DFT results

According to LDA, an isolated sheet of ScSbSe3 (in-plane strain: +0.8%, biaxial) has a directional harmonic mean hole mass ⟨1/m_h*⟩⁻¹ of 0.387 m_0.
At the r²SCAN level, Sr3NiN2O (space group P4/mmm, no. 123) (+0.75% (001) biaxial strain) shows a perpendicular strain ε_⊥ along the (001) normal of -0.310 %.
At the AM05 level, Ti3Pd5 (space group P4/mmm) shows a near-Fermi-level density of states (DOS, window half-width ≈ 0.2 eV) of 0.705 states/eV per atom.
According to r²SCAN, MnNi5Ga6 (space group Immm, no. 71) (+1% (001) biaxial strain) (remark: not the ground state; doubtful: it relaxed to a cell whose proportions differ from the given one's by over 8%) has a net magnetic moment μ of 0.30 μ_B/atom.
At the r²SCAN level, Rb2ReCl6 (space group Fm-3m, no. 225) shows an E_form of -1.59 eV/atom.
According to HSE06, 2H-CuAlO2 (space group P63/mmc) (+1% biaxial strain in the (10-10) plane) has an electron band mass of 0.65 m_0.
According to rSCAN, Cr2N (space group P42/mnm, no. 136) (remark: doubtful: it includes the strain energy of another functional's geometry) has an E_form of -0.18 eV/atom. Experimentally, Cr2N (P-31m) has a formation enthalpy of -114 kJ/mol (298 K).
At the M06-SX level, Rb2NaFeBr6 (space group Fm-3m, no. 225) (remark: not the ground state) shows a calculated band-gap energy of 2.78 eV.